{"compound": "Ti solute atom at the Σ3 (111) symmetric tilt grain boundary about [1-10] in fcc Cu", "system": "one solute atom per 0.66 nm²", "method": "DFT-r2SCAN", "remark": "only its sign was checked against measurements", "Rice-Wang change in work of separation per solute atom, solute at its most stable site on either fracture surface (negative if embrittling) [eV]": -0.05, "W_sep(segregated) − W_sep(clean), solute at the lowest-energy site on either fracture surface [J m-2]": -0.01}
{"compound": "Cu-segregated Mo(110)/Ru(0001) coincidence interface", "system": "one solute atom per 1.05 nm², matched at 15:16 surface cells, rotated by 24.7°, Ru strained by 3% and 0.9%", "method": "RPBE", "remark": "the same calculation in r2SCAN missed its lab check; an idealized interface, with no sites tried inside the Ru", "change in Griffith work of interfacial separation per solute atom (Rice-Wang, negative if embrittling), solute on the molybdenum fracture surface [eV]": -0.27}
{"compound": "H at the Σ11 (113)[1-10] symmetric tilt grain boundary in fcc Al", "system": "one solute atom per 0.93 nm²", "method": "DFT-r2SCAN", "remark": "only its sign was checked against measurements", "Rice-Wang strengthening energy per solute atom (positive = strengthening, negative = embrittling), solute left at its as-cleaved site [eV]": -0.46, "solute-induced change in work of separation, without solute migration to a more stable surface site [J m-2]": -0.08}
{"compound": "WSi2 (C11b) (211) twin boundary with C on Si sites", "system": "one solute atom per 0.85 nm²", "method": "RPBE", "remark": "not checked against measurements", "Rice-Wang change in work of separation per solute atom, solute at its most stable site on either fracture surface (negative if embrittling) [eV]": 0.18}
{"compound": "P at the Cu(111)/Ta2N(0001) coincidence interface (trigonal Ta2N, Ta-terminated)", "system": "one solute atom per 0.72 nm², matched at 13:9 surface cells, rotated by 13.9°, Ta2N strained by -1.2% and -1.2%", "method": "DFT-r2SCAN", "remark": "this method missed its lab check; an idealized interface, with no sites tried inside the Ta2N; the conductor would break within itself first", "change in Griffith work of interfacial separation per solute atom (Rice-Wang, negative if embrittling), solute on the Ta2N fracture surface [eV]": -1.46, "W_sep(segregated) − W_sep(clean) per unit area, solute on the Ta2N fracture surface [J m-2]": -0.33}
{"compound": "Cu(111)/bcc Ta(110) CSL heterointerface containing Mg", "system": "one solute atom per 0.78 nm², matched at 14:10 surface cells, rotated by 10.2°, Ta strained by 3.1% and -2.7%", "method": "RPBE", "remark": "the same calculation in r2SCAN missed its lab check; an idealized interface, with no sites tried inside the Ta; the conductor would break within itself first", "change in Griffith work of interfacial separation per solute atom (Rice-Wang, negative if embrittling), solute on the tantalum fracture surface [eV]": 0.10}
{"compound": "S substituting for Sc at the coincidence interface of Al3Sc(111) with Ta-terminated WC-type TaN(0001)", "system": "one solute atom per 0.87 nm², matched at 1:4 surface cells, rotated by 0°, TaN strained by -1.6% and -1.6%", "method": "DFT-r2SCAN", "remark": "this method missed its lab check; an idealized interface, with no sites tried inside the TaN; the host has moments that may be an artifact; the conductor would break within itself first", "change in Griffith work of interfacial separation per solute atom (Rice-Wang, negative if embrittling), solute on the Al3Sc fracture surface [eV]": -0.68, "W_sep(segregated) − W_sep(clean) per unit area, solute on the Al3Sc fracture surface [J m-2]": -0.13}
{"compound": "Rh(111)/bcc Ta(110) CSL heterointerface containing Cu", "system": "one solute atom per 0.75 nm², matched at 6:5 surface cells, rotated by 19.5°, Ta strained by -0.4% and -2.4%", "method": "RPBE", "remark": "the same calculation in r2SCAN missed its lab check; an idealized interface, with no sites tried inside the Ta; the conductor would break within itself first", "change in Griffith work of interfacial separation per solute atom (Rice-Wang, negative if embrittling), solute on the tantalum fracture surface [eV]": -0.36}
{"compound": "S at the Σ11 (332)[1-10] symmetric tilt grain boundary in bcc Mo", "system": "one solute atom per 0.93 nm²", "method": "DFT-r2SCAN", "remark": "only its sign was checked against measurements", "Rice-Wang change in work of separation per solute atom, solute at its most stable site on either fracture surface (negative if embrittling) [eV]": -2.25, "W_sep(segregated) − W_sep(clean), solute at the lowest-energy site on either fracture surface [J m-2]": -0.39}
{"compound": "F at the Σ9 (114)[1-10] symmetric tilt grain boundary in fcc Rh", "system": "one solute atom per 1.23 nm²", "method": "RPBE", "remark": "only its sign in r2SCAN was checked against measurements; the fracture surfaces are metastable", "Rice-Wang strengthening energy per solute atom (positive = strengthening, negative = embrittling), solute left at its as-cleaved site [eV]": -2.97}
{"compound": "O at the Σ3 (112)[1-10] symmetric tilt grain boundary in bcc W", "system": "one solute atom per 0.74 nm²", "method": "DFT-PBEsol", "remark": "only its sign in r2SCAN was checked against measurements", "Rice-Wang change in work of separation per solute atom, solute at its most stable site on either fracture surface (negative if embrittling) [eV]": -3.54}
{"compound": "interstitial F atom at the Σ9 (221)[1-10] symmetric tilt boundary of CsCl-structured NiAl", "system": "one solute atom per 0.74 nm²", "method": "DFT-r2SCAN", "remark": "not checked against measurements; the cut leaves faces that lie above the crystal's plain ones", "Rice-Wang strengthening energy per solute atom (positive = strengthening, negative = embrittling), solute left at its as-cleaved site [eV]": -1.85, "solute-induced change in work of separation, without solute migration to a more stable surface site [J m-2]": -0.40, "E_FS^seg (interstitial site in bulk NiAl, solute unmoved by the cleavage, negative = binding) [eV]": -4.12}
{"compound": "interstitial hydrogen at the Σ = 5 (210)[001] symmetrical tilt grain boundary in Al3Sc (L12 structure)", "system": "one solute atom per 1.12 nm²", "method": "DFT-r2SCAN", "remark": "not checked against measurements", "Rice-Wang change in work of separation per solute atom, solute at its most stable site on either fracture surface (negative if embrittling) [eV]": -0.66, "W_sep(segregated) − W_sep(clean), solute at the lowest-energy site on either fracture surface [J m-2]": -0.09, "energy to transfer the solute from an interstitial site in bulk Al3Sc to its most stable site on either fracture surface [eV]": -1.13}
{"compound": "Cl substituting for Si at the coincidence interface of B20 CoSi(001) with bcc Ta(110)", "system": "one solute atom per 1.15 nm², matched at 6:15 surface cells, rotated by 1°, Ta strained by 2.7% and -3.2%", "method": "DFT-PBEsol", "remark": "the same calculation in r2SCAN missed its lab check; an idealized interface, with no sites tried inside the Ta; the interface was relaxed in a higher electronic state; the conductor would break within itself first", "change in Griffith work of interfacial separation per solute atom (Rice-Wang, negative if embrittling), solute on the tantalum fracture surface [eV]": -2.59}
{"compound": "interstitial B at the coincidence interface of tetragonal MoSi2(110) with Ti-terminated TiN(111)", "system": "one solute atom per 0.71 nm², matched at 4:9 surface cells, rotated by 0.1°, TiN strained by 0.9% and 0.6%", "method": "DFT-r2SCAN", "remark": "this method missed its lab check; an idealized interface, with no sites tried inside the TiN; the conductor would break within itself first", "change in Griffith work of interfacial separation per solute atom (Rice-Wang, negative if embrittling), solute on the MoSi2 fracture surface [eV]": 0.01, "W_sep(segregated) − W_sep(clean) per unit area, solute on the MoSi2 fracture surface [J m-2]": 0.00}
{"compound": "S substituting for Si at the coincidence interface of Si-terminated CoSi2(111) with N-terminated wurtzite AlN(000-1)", "system": "one solute atom per 1.10 nm², matched at 9:13 surface cells, rotated by 13.9°, AlN strained by 0.7% and 0.7%", "method": "DFT-PBEsol", "remark": "the same calculation in r2SCAN missed its lab check; an idealized interface, with no sites tried inside the AlN; the conductor would break within itself first", "change in Griffith work of interfacial separation per solute atom (Rice-Wang, negative if embrittling), solute on the CoSi2 fracture surface [eV]": -1.57}